First-principles data

1. amorphous phase of InGaZnO$_{4}$ (3 K/ps quench), O atom (bonded to 2 Ga and 1 Zn; 3.36 Å from the defect) at interstitial H (charge -1; as H on metal; nearest metals Zn at 1.8 Å, In at 2.0 Å, Zn at 2.1 Å, Ga at 3.1 Å and Ga at 3.4 Å): LAK on r2SCAN geometries (remark: such values missed their lab check; a learned potential made the glass; usually not the lowest form at this charge; includes a lasting rearrangement of the glass) ¹⁷O NMR quadrupolar coupling parameter C_Q 4.42 MHz